| Crystal | Space group | Theory | S-wave velocity of the polycrystalline material [km s⁻¹] | θD from elastic constants [K] |
|---|---|---|---|---|
| BeGePAs | I2₁2₁2₁ | PBEsol | 3.733 | 465.5 |